DFT results

With HSE06 on r2SCAN geometries, we obtain for a Zn atom (neighbours O at 1.96, 1.98, 2.01 and 2.05 Å; nearest metal Ga at 2.71 Å; 6.53 Å from the defect) at an O vacancy holding one H (charge 0; as H on metal; the missing O was bonded to 2 Ga and 1 Zn; nearest metals Ga at 1.6 Å, Zn at 1.8 Å, Ga at 3.0 Å, Zn at 3.3 Å and Ga at 3.4 Å) in amorphous Ga-Zn oxide (Ga:Zn = 2:1) (remark: not checked against measurements; a learned potential made the glass; the isotropic part lacks core polarization; this form is never the stable one in HSE06) an isotropic ⁶⁷Zn hyperfine coupling of 4.3 MHz, a principal ⁶⁷Zn hyperfine value (smallest in size) of 3.9 MHz, a principal ⁶⁷Zn hyperfine value (middle in size) of 4.5 MHz and a principal ⁶⁷Zn hyperfine value (largest in size) of 4.6 MHz. Calculations on a Zn atom (neighbours O at 1.95, 1.96 and 2.20 Å; H at 1.56 Å; nearest metal Zn at 2.73 Å; 1.56 Å from the defect) at an O vacancy holding one H (charge 0; as H on metal; the missing O was bonded to 1 Ga and 3 Zn; nearest metals Zn at 1.5 Å, Zn at 1.9 Å, Zn at 2.3 Å, Ga at 2.5 Å and In at 3.6 Å) in amorphous In-Ga-Zn-O (In:Ga:Zn = 1:3:6) with r2SCAN meta-GGA (remark: not checked against measurements; a learned potential made the glass; it may ionize in a larger cell; the isotropic part lacks core polarization; this form is never the stable one in HSE06) yield an isotropic ⁶⁷Zn hyperfine coupling of 76.5 MHz, a principal ⁶⁷Zn hyperfine value (smallest in size) of 74.1 MHz, a principal ⁶⁷Zn hyperfine value (middle in size) of 74.3 MHz and a principal ⁶⁷Zn hyperfine value (largest in size) of 81.1 MHz.